Computed values

formula; space group; case; functional; remark; isotropic ²⁷Al hyperfine coupling a [MHz]; axial ²⁷Al hyperfine coupling b (A∥ = a + 2b) [MHz]
α-alumina; R3̄c, no. 167; defect pair of C at the Al position and an O-site vacancy, charge 0, spin 1/2, about C1 symmetry, nucleus: Al with 5 O at 1.85 to 2.00 Å and 1 C at 2.23 Å, 2.23 Å from the atom with the most spin; DD-PBE0 on HSE06 geometries; "this charge is never the stable one; the isotropic part lacks core polarization"; 73.3; 7.33
AlN (aluminum nitride); -; Ge at the N position, charge +1, spin 1, about Cs symmetry, nucleus: Al with 4 N at 1.86 to 1.93 Å, 4.71 Å from the atom with the most spin, mean of 2 alike; r2SCAN on HSE06 geometries; the isotropic part lacks core polarization; 6.58; 1.04